PET-MAD-S 1.6 (machine-learned potential) predicts that the Nb-Mo-Ag-Al compound Nb3Mo3AgAl in #146 has an elastic constant C44 of 100.7 GPa and a Poisson's ratio (Hill average) of 0.256.

rVV10 gives a sheet of AlPS4 in C2/m (2 layers) a hole mass (harmonic mean over directions) of 1.082 m_e.

GGA-PBEsol gives a (001)-oriented surface of Mn-Ni compound Mn3Ni2 in #123 (d_slab = 7.6 Å) (remark: doubtful) a net magnetic moment of 1.08 μB per atom.

HSE gives a neutral Ti vacancy (site 3 of 4) in Ti7CN6 in #12 (42-atom simulation cell, with respect to the elemental phases) (remark: doubtful: it includes the strain energy of another functional's geometry) a formation energy of 2.86 eV.

HISS predicts that Y2NiZnO6 in R-3 has a mean electron effective mass of 1.47 electron masses.

SevenNet-l3i5 (machine-learned potential) gives a neutral Zr vacancy in strontium zirconium titanium oxide Sr2ZrTiO6 in #12 (40-atom simulation cell, with respect to the elemental phases) a formation energy of 14.68 eV.

optB88-vdW gives a (110)-oriented surface of ruthenium palladium silicide Ru4PdSi5 in #123 (d_slab = 6.2 Å) a work function of 5.17 eV.

GGA-PBEsol gives a (11-20)-oriented surface of Ir-Co-Ni compound IrCo4Ni3 in #156 (d_slab = 3.8 Å) a net magnetic moment of 1.19 μB per atom.

GGA-PBEsol gives In4AlAs4Sb in #8 a calculated band gap of 0.00 eV.

r²SCAN+rVV10 gives Si substituting for P in K2P2O5F2 in C2/c (1 in 8) a net spin moment of the cell of 1 μB and a largest spin moment on one atom of 0.436 μB.

HSE predicts that a neutral N vacancy (next to 3 Nb and 3 Ta) in tantalum niobium nitride Ta3Nb2N5 in #187 (calculated in a cell of 40 atoms) has a density of states within about 0.4 eV of the Fermi level of 0.134 states/eV per atom.

r²SCAN gives the beryllium cadmium selenide BeCd3Se4 in #215 a shear modulus (Hill average) of 20.88 GPa, a Young's modulus (Hill average) of 55.90 GPa, an elastic constant C11 of 75.49 GPa, an elastic constant C12 of 49.01 GPa, an elastic constant C44 of 28.33 GPa and a Poisson's ratio (Hill average) of 0.339.